According to MACE-MPA-0 (machine-learned potential), a 2D slab of TaWTe3S has a ΔE_mix vs. isostructural 2D TaWS4 and 2D TaWTe4 of 39.40 meV atom⁻¹.